- a-In-Ga-O (cation ratio In:Ga = 1:5), O atom (bonded to 3 Ga; 3.05 Å from the defect) at an O vacancy holding one H (charge -1; as H on metal; the missing O was bonded to 1 In and 2 Ga; nearest metals Ga at 1.7 Å, In at 1.9 Å, Ga at 2.1 Å, Ga at 3.1 Å and Ga at 3.6 Å): HSE06 on r²SCAN geometries (remark: such values missed their lab check; a learned potential made the glass; metals trap two of the electrons, and in HSE06 such forms are almost never as stable as charge +1) ¹⁷O quadrupolar coupling constant C_Q 5.58 MHz
- Ga atom dissolved interstitially in amorphous Ru70Ta30, relaxation started from the biggest holes in the network, averaged over sites: r2SCAN meta-GGA (remark: not checked against measurements; a learned potential made the glass; other atoms move most in some hops) E_sol at the saddle point of the easiest hop, referenced to bulk Ga 1.01 eV
- a single F adatom on monolayer 1T-PtS2: r²SCAN+rVV10 (remark: not checked against measurements) adsorption energy referenced to the isolated gas-phase atom (negative if bound) -1.781 eV
- Ge [Fd-3m], ordered alloy with S on 1 of 16 Ge sites, neutral Ge15S cell of symmetry R3m, in tension along [111], other stresses relaxed: r2SCAN meta-GGA E_strain at tensile strain ε = 15% 120.5 meV/atom, E_strain at tensile strain ε = 17.5% 156.0 meV/atom, E_strain at tensile strain ε = 20% 191.9 meV/atom, E_strain at tensile strain ε = 22.5% 226.3 meV/atom
- anatase TiO2 [I41/amd], vacancy of Ti, net spin 2 μB at charge 0 and 1 μB at charge -1, in a metastable form at charge 0: HSE06 hybrid DFT (remark: one charge is never the lowest (negative U); one vibration describes it poorly; from an extrapolated curve; such values missed their lab check) electron–phonon coupling strength (Huang–Rhys factor) in charge state 0, from the geometry of charge state -1 71
- GaN, complex of a magnesium-for-gallium substitution and a cadmium-for-gallium substitution, charge 0, spin 1, about Cs symmetry, nucleus: Ga with 4 N at 1.92 to 1.94 Å, 1.92 Å from the atom with the most spin, mean of 2 alike: r²SCAN on HSE06 geometries (remark: the isotropic part lacks core polarization; in a test radical the isotropic part was over 25% off the all-electron value) A_iso(⁶⁹Ga) -50.5 MHz, dipolar hyperfine coupling T(⁶⁹Ga) (A∥ = A_iso + 2T) -0.66 MHz
- adsorbate-free β-Si3N4(0001), Ru atom (bonded to 7 C, and to N and Si of the surface) of intact adsorbed Ru(EtCp)2, adsorbate coverage of 0.67 per nm²: PBEsol ΔSCF on r²SCAN+rVV10 geometries (remark: not checked against measurements; the surface is metastable, as it has a lower form; partly dissociated, with a bond stretched by over 18%; less sure for a transition metal in a compound) core-level Ru 3d5/2 binding-energy shift (relative to Ru bonded to 10 C in gaseous Ru(EtCp)2) 0.88 eV
- a-In-Zn-O (cation ratio In:Zn = 1:1), O atom (bonded to 2 In and 1 Zn; 3.17 Å from the defect) at interstitial H (charge +1; as a hydroxyl; nearest metals In at 2.6 Å, In at 2.7 Å, In at 2.8 Å, Zn at 3.0 Å and In at 3.1 Å): r2SCAN meta-GGA (remark: such values missed their lab check; a learned potential made the glass) ¹⁷O quadrupolar coupling constant C_Q 2.47 MHz, electric-field-gradient (EFG) asymmetry η 0.52
- amorphous In-Ga-Zn oxide (In:Ga:Zn = 3:2:1), O atom (bonded to 3 In at 2.06 to 2.13 Å), defect-free, quenched sample 8: r2SCAN meta-GGA (remark: such values missed their lab check; a learned potential made the glass) ¹⁷O quadrupolar coupling constant C_Q 4.53 MHz, electric-field-gradient (EFG) asymmetry η 0.70
- SiO2 in a low-density amorphous state, reaction Si-O + H2 → Si-H + H-O of one molecule with one Si-O bond, single typical site: bond length 1.61 Å, Si under attack with 4 O neighbors, departing O with 2 Si neighbors and a bond angle of 146°: PBE0-D3(BJ) on r²SCAN+rVV10 geometries (remark: the glass is a bond-switching model) calculated band gap at Γ of the host cell before the molecule is added 8.24 eV, calculated Γ-point electronic gap of the cell in the initial state (molecule in place, not yet reacted) 8.29 eV
- perfect crystal of fluorite NiSi2, pulled perpendicular to (113) at 0 K, transverse strains and shear held at zero, in the smallest cell, which rules out slip: r2SCAN meta-GGA (remark: not checked against measurements) maximum normal stress in a first-principles tensile test 25.4 GPa
- RuCl4(ads) → RuCl3(ads) + Cl(ads) on Al-terminated RuAl(100), C2H5-precovered at 4.7 nm⁻², 1.07 nm² surface supercell: harmonic transition-state theory on r²SCAN+rVV10//rev-vdW-DF2 (remark: the same calculation in rev-vdW-DF2 missed its lab check on clean surfaces' barriers; the barrier may be too high, as the path starts above the reactants' lowest state; the layer rearranges into a higher form than its reference, and a lower one may exist; may be too fast, as any rise to the separated fragments isn't counted; may be bound too weakly, as this method favours another spin) log10 of the reactive sticking coefficient at 300 °C, neglecting site blocking by the layer 0.0
- a regular Si-O bond near the interface of HfO2 on Si(001), 0.4 Å into the Si from interface 1, the upper (001) face of Si against HfO2, total charge 0, reaction: Si-O + H2 → Si-H + H-O: r²SCAN+rVV10 + transition-state theory with a kT/h prefactor (remark: one path at one site in one model; not checked against measurements) log10 of the ZPE-corrected forward rate constant in s⁻¹ at 125 °C -14.4, log10 of the ZPE-corrected forward rate constant in s⁻¹ at 400 °C -3.0
- monoclinic HfO2 [P2_1/c], complex of an indium-for-hafnium substitution and an indium-for-hafnium substitution, lowest-energy configuration for each charge state: r2SCAN meta-GGA (remark: the pair may not be bound; its two charges lie on unlike sites or axes; not checked against measurements) (0/2−) charge transition level above the VBM 0.44 eV, pressure dependence of the (0/-2) level above EV, d(ET − EV)/dP 8 meV/GPa, pressure dependence of the (0/-2) level depth below EC, d(EC − ET)/dP -2 meV/GPa
- glassy In2O3, O atom (bonded to 4 In; 3.86 Å from the defect) at an O vacancy (charge +2; the missing O was bonded to 4 In; nearest metals In at 2.2 Å, In at 2.6 Å, In at 2.7 Å, In at 2.8 Å and In at 3.6 Å): r2SCAN meta-GGA (remark: such values missed their lab check; a learned potential made the glass; includes a lasting rearrangement of the glass) ¹⁷O quadrupolar coupling constant C_Q -1.98 MHz, electric-field-gradient (EFG) asymmetry η 0.50
- InP [F-43m], ordered alloy with Sn on 1 of 8 In sites, neutral In7SnP8 supercell, space group F-43m, (111)[11-2] shear, all other stress components relaxed: r2SCAN meta-GGA separation of the indium–phosphorus neighbours most extended by the load when sheared to 38.5% strain 2.633 angstrom, separation of the indium–phosphorus neighbours most extended by the load when sheared to 42% strain 2.655 angstrom, separation of the indium–phosphorus neighbours most extended by the load when sheared to 45.5% strain 2.672 angstrom, separation of the indium–phosphorus neighbours most extended by the load when sheared to 47.2% strain 2.675 angstrom, separation of the indium–phosphorus neighbours most extended by the load when sheared to 49% strain 2.673 angstrom
- adsorbate-free CoSi2(111) cut to expose an intact Si-Co-Si sandwich layer, surface Co atom (bonded to 6 Si, and to Cl of the adsorbate; 0.6 Å below the adsorbate-free surface's top heavy atom) beside reacted PCl3 (split into P (on Co and Si), 2 × Cl (on Si) and Cl (on Co and Si)), adsorbate coverage of 0.91 per nm²: r²SCAN+rVV10 (remark: other products may be lower) distance from Co to its nearest bonded Si neighbour 2.27 angstrom, largest bonded Co–Si distance 2.38 angstrom, cobalt–chlorine bond distance to the adsorbate 2.41 angstrom
- cubic PtAl2 [Fm-3m], nitrogen hopping between interstitial positions, P_NH3 = P_H2 = 1 bar, hypothetical dilute solution with compound formation suppressed: r²SCAN+rVV10 + harmonic transition-state theory on rescaled r²SCAN geometries and vibrations (remark: not checked against measurements; the lowest interstitial has a host atom off its site, which may take a high barrier to reach; in the undisturbed crystal it would dissolve less, bind to vacancies much more strongly and perhaps move faster; beyond the dilute limit, so only a formal value) log10 permeability in atoms/(m·s) at 800 °C 13.5
- InGaZnO4 [P2/m], vacancy of In next to interstitial H, with its cations ordered, on the In site with 6 O neighbours at a mean 2.19 Å, net spin 2 μB at charge +2 and 1 μB at charge +1: HISS (remark: the same atoms are lower as another defect; one vibration describes it poorly; such barriers missed their lab check, and real ones can be far lower) classical hole-capture energy barrier from the crossing of the configuration-coordinate curves, initial charge +1 0.12 eV
- MgAl2O4 spinel [Fd-3m], interstitial tantalum: G₀W₀@r²SCAN + r²SCAN relaxation energies (remark: a lower state may be missing; spin-orbit coupling matters here, and is left out; less sure for a partly filled d or f shell; an unsure finite-size correction; the host's gap may be too narrow; not converged with the cell's size; not checked against measurements) (5+/4+) charge transition level above the VBM 3.30 eV
- tetragonal Ta [P4_2/mnm], nickel at a substitutional site, most favorable crystallographically distinct site: r2SCAN meta-GGA (remark: not checked against measurements) heat of solution of Ni from bulk nickel -0.30 eV
- the reaction Ni(CH2CHCH2)(Cp)* → Ni(Cp)* + CH2CHCH2* on Ni/Si-terminated NiSi(111) precovered with 7.8 Ni per nm², 1.16 nm² cell: harmonic transition-state theory on RPBE//rev-vdW-DF2 (remark: an adsorbed state may be short-lived; the barrier may be far too high, as the top wasn't joined to the reactant; a lower path, on which other bonds change too, may exist; no saddle, as the path falls straight to the products; may be too fast, as any rise to the separated fragments isn't counted) log10 of the rate constant of the forward reaction in s⁻¹ at 200 °C 12.4, log10 of the rate constant of the forward reaction in s⁻¹ at 300 °C 12.5, log10 of the rate constant of the forward reaction in s⁻¹ at 400 °C 12.6
- deposition of nickel on Ni(111) by thermal ALD cycles of NiCl2/AlH3(N(CH3)3), doses: 10 Pa for 2 s then 100 Pa for 10 s, with 5 s purges: a mean-field microkinetic model on r²SCAN+rVV10//rev-vdW-DF2 (worse than guessing on published processes) (remark: this model missed its lab check; growth may be false or begin too cold, as the functionals may put it too far downhill; some by-products' volatility is assumed; no growth of Ni, with solid C favoured; the co-reactant alone keeps depositing its own metal; not yet steady; a gap in growth may be false, as a full layer can jam in the model) net GPC (Ni, 100 °C) 0.010 atoms/nm²
- acetic-acid cleavage of the Si–N bond in Si(NHSiH3)2(OH)–NHSiH3 (Si3N4 cluster model) in aqueous solution, explicit solvation by 3 further H2O, 1 mol dm⁻³ etchant, associative mechanism as an alternative to the lowest route found: ωB97M-V/SMD//B3LYP-D4 (remark: this method missed its lab check; ωB97M-V's Si-N barriers are far below those from measured etch rates) largest free energy barrier at 25 °C measured from the reactants or any preceding minimum 60.9 kJ/mol
- a free-standing (101) film of 5 cation layers cut from tetragonal (P42/nmc) Hf0.5Zr0.5O2, indexed on a 3.6 × 3.6 × 5.2 Å cell, Hf and Zr in alternate planes, with 2 × (O replaced by 2 F) on each face per 45 Å² cell: PBEsol on r²SCAN+rVV10 geometries (remark: not checked against measurements; the bare film is only metastable) energy of the exchange reaction between the bare film and HF, evolving H2O, per O replaced by 2 F (negative if exothermic) -2.019 eV
- hexagonal ZrB2 [P6/mmm], F trapped at a vacancy of B, 3 Zr and 4 B around the F atom, energy to form the vacancy counted, F2 gas as the F source, removed B placed in a pure B reservoir: RPBE on rescaled r²SCAN geometries (remark: not checked against measurements) dissolution energy neglecting zero-point vibrations 3.04 eV, ΔE_sol (with r2SCAN ZPE correction) 3.09 eV
- vacancy on an O site near the interface of nitrided SiO2 with Si(001), 0.9 Å on the Si side of interface 1, site bonded to 2 Si atoms: r2SCAN meta-GGA (remark: one site in one model; shallow levels aren't counted) stable charge state throughout the Si band gap 0.00 e
- cubic PtAl [P2_13], free-standing 4.88 nm thick (100) film, 40-atomic-layer slab, Al/Pt termination on both sides, each cleaved 0.92 Å above the next Al/Pt layer, in-plane current along the less conductive <100> direction at 300 K: PBEsol on rescaled r²SCAN geometries (remark: not checked against measurements) width-normalized ballistic conductance 10.3 G₀/nm, ballistic conductance per unit cross-sectional area 0.163 ×10¹⁵ S/m², ratio of ballistic conductance per cross-sectional area to that of the bulk 0.782, conductivity ratio σ/σ_bulk assuming equal, constant relaxation times 0.745
- tetragonal Ru2Al3 [I4/mmm], free-standing 1.26 nm thick (101) film, [010] transport at 300 K, 21-atomic-layer slab with two Al-terminated surfaces, each cleaved 0.58 Å above the underlying Al layer: r2SCAN meta-GGA (remark: not checked against measurements) width-normalized ballistic conductance 8.37 G₀/nm, ballistic conductance per unit cross-sectional area 0.514 ×10¹⁵ S/m², ratio of ballistic conductance per cross-sectional area to that of the bulk 1.05, conductivity ratio σ/σ_bulk assuming equal, constant relaxation times 0.769
- [CuBr2(H2O)3] dissolved in water, SPY-5, doublet: ωB97M-V/SMD//B3LYP-D4 with no outer waters intrinsic atomic orbital partial charge on copper 1.27 e, mean IAO ligand charge ⟨q(Br)⟩ -0.74 e, mean q_IAO per H₂O ligand 0.07 e, q_IAO(most positive H) 0.434 e, spin density condensed to the copper atom 0.69
- trigonal Ta2N [P-3m1], free-standing 1.15 nm diameter [2-1-10] nanowire, modeled as a periodic Ta16N8 cell of 24 atoms: RPBE on rescaled r²SCAN geometries maximum magnetic moment per atomic site 0.37 μ_B, algebraically smallest magnetic moment on any atom (largest moment defined as positive) -0.34 μ_B, net magnetic moment per 24-atom cell (sum of atomic moments) 0.34 μ_B
- reaction of SiF3-OH with water, assisted by H3PO4, that cleaves its Si-O bond in aqueous solution, 3 added explicit waters, c(etchant) = 1 mol/L, along the associative path: LC-ωPBE-D3(BJ)/SMD//B3LYP-D4 (remark: this method missed its lab check; in ωB97M-V/SMD it lies below a neighboring minimum, so is no barrier from that side; a structure keeps a stray imaginary mode) free energy of the H-transfer transition state TS3 relative to the isolated reactants at 25 °C 9.1 kJ/mol